Computed values

Task: estimate the DFT (r2SCAN) result for tetragonal As2 Ga1 Ti5 in I4/mcm.
Answer: absorption cross section per particle volume (C_abs/V) for a small sphere immersed in water, 400 to 700 nm 16 μm²/μm³ and absorption cross section per particle volume (C_abs/V) for a small sphere immersed in water, 700 to 1350 nm 5.5 μm²/μm³

Task: estimate the hybrid DFT (HSE06) result for rhombohedral Ag7 F12 Fe1 in R-3.
Answer: largest magnitude of the magnetisation integrated over one Fe-centred atomic sphere 4.12 Bohr magnetons, largest magnitude of the magnetisation integrated over one Ag-centred atomic sphere 0.26 Bohr magnetons and largest magnitude of the magnetisation integrated over one F-centred atomic sphere 0.10 Bohr magnetons

Q: What does DFT (r2SCAN) give for trigonal Al1 Au4 In2 Sn3 in P3m1?
A: The DOS(E_F) (with SOC) is 0.31 per eV per atom.

Task: estimate the r2SCAN + SOC result for In2Po5 in C2/m.
Answer: r2SCAN band gap with spin-orbit coupling 0.06 eV

Q: What does DFT (r2SCAN) give for SrO2 in C2/c?
A: The pressure coefficient of the band gap dE_g/dP is 22.9 meV/GPa, the calculated derivative of the band gap with respect to ln V is -1.69 eV and the K is 73.8 GPa.

Q: What does r2SCAN+rVV10 give for monoclinic Br8 H2 Np1 in C2/m?
A: The NN H–Br separation is 1.43 angstrom and the NN Np–Br separation is 2.61 angstrom.

Q: What does r2SCAN shifted to the HSE06 gap give for orthorhombic As1 Rh1 S1 in Pmn21?
A: The refractive index extrapolated to infinite wavelength is 3.83, the ε_∞ is 14.7, the refractive index at 589 nm is 5.04, the double refraction at long wavelengths is 0.073, the optical birefringence at 589 nm is 0.457 and the E_onset (direct absorption, α = 1/μm) is 1.82 eV.

Task: estimate the DFT (r2SCAN) result for V6AlSb in Amm2.
Answer: DOS(E_F) (with SOC) 0.51 per eV per atom

Q: What does DFT (r2SCAN) give for the 119Sn Mössbauer spectrum of Pt12InSn3 in P4/mmm?
A: The mean IS (vs. CaSnO3 or SnO2) is 1.42 mm/s.

Q: What does DFT (r2SCAN) give for tetragonal Al1 Sn4 Sr2 Zn3 in P-4m2?
A: The position of the reflectivity dip is 720 nm and the reflectance at the dip is 53 %.

Q: What does r2SCAN shifted to the HSE06 gap give for monoclinic Ag2 F6 Si1 in C2/m?
A: The refractive index along the b axis at 589 nm is 1.54, the principal index of refraction at λ = 589 nm with vibration direction 13° from c is 1.54 and the RI at 589 nm (vibration direction 52° from a) is 1.56.

Experimentally, Be3Mn4Si3O12S (P-43n) has a density of 3.32 g/cm³ (helvite) and a bulk modulus of 111 GPa (helvite, single crystal, single-crystal compression).
Q: What does r2SCAN+U give for helvite (Be3Mn4Si3O12S)?
A: The shear modulus is 47.3 GPa, the Young modulus is 125 GPa, the Poisson's ratio ν is 0.33, the ρ is 3.23 g/cm3, the K is 121 GPa and the universal anisotropic index is 0.18.